Q: What does optB88-vdW give for F substituting for O (1-fold site) in VMoO5 (space group P4/n) (5% F)?
A: The total spin magnetic moment of the cell is 4.993 μ_B and the maximum site-projected spin moment is 1.707 μ_B.

Q: What does mBEEF give for a neutral Y vacancy in YMnGeO5 (space group P-1) (32-atom cell)?
A: The total spin magnetic moment of the cell is 1 μ_B and the maximum site-projected spin moment is 3.302 μ_B.

Task: estimate the PBEsol result for Fe4Al3Ge (space group P4/mmm) (remark: doubtful).
Answer: total spin magnetic moment of the cell 7.066 μ_B

Q: What does r2SCAN+D3(BJ) give for a neutral Mo vacancy (site 4 of 4) in Mo4SSe5Te2 (space group P3m1) (36-atom cell) (remark: doubtful)?
A: The total spin magnetic moment of the cell is 0.259 μ_B and the maximum site-projected spin moment is 0.053 μ_B.

Q: What does mBJ give for In substituting for Nb in fergusonite LaNbO4 (space group C2/c) (1 in 4)?
A: The total spin magnetic moment of the cell is 2 μ_B and the maximum site-projected spin moment is 0.768 μ_B.

Q: What does TM give for an As atom occupying a Se lattice site (AsSe) in MgCd2S2Se (space group Imm2) (on 1 of 5 sublattice sites)?
A: The total spin magnetic moment of the cell is 1 μ_B and the maximum site-projected spin moment is 0.265 μ_B.

Q: What does PBEsol+U give for a Mn atom occupying a Zn lattice site (MnZn) in LiNbO3-type ZnTiO3 (space group R3c) (12.5% Mn doping)?
A: The total spin magnetic moment of the cell is 5 μ_B and the maximum site-projected spin moment is 4.499 μ_B.

Task: estimate the PBEsol result for In substituting for Ti (site 1 of 2) in HfTi2SiC4 (space group P3m1) (1 in 8) (remark: doubtful: the moment doesn't fit the electron count, so bands are partly filled on this k-mesh).
Answer: total spin magnetic moment of the cell 0.622 μ_B and maximum site-projected spin moment 0.070 μ_B

Task: estimate the vdW-DF-cx result for a Zn atom occupying a Ga lattice site (ZnGa) (site 2 of 4) in Ga4Al4As5Sb3 (space group P3m1) (on 1 of 12 sublattice sites) (remark: doubtful).
Answer: total spin magnetic moment of the cell 0.000 μ_B and maximum site-projected spin moment 0.000 μ_B

Q: What does r²SCAN give for a neutral Zn antisite on the Bi site (ZnBi) (site 1 of 2) in ZnBi2MnO6 (space group R3) (cell size N_atoms = 30)?
A: The total spin magnetic moment of the cell is 8 μ_B and the maximum site-projected spin moment is 2.626 μ_B.

Q: What does HSE06 give for a neutral Zn antisite on the Co site (ZnCo) in CoZnSnO4 (space group Imma) (cell size N_atoms = 28)?
A: The total spin magnetic moment of the cell is 9 μ_B and the maximum site-projected spin moment is 2.676 μ_B.

Q: What does vdW-DF-C09 give for Cd substituting for In (site 1 of 2) in In2Ga2SeTe3 (space group P3m1) (1 in 8) (remark: doubtful)?
A: The total spin magnetic moment of the cell is 0.000 μ_B and the maximum site-projected spin moment is 0.000 μ_B.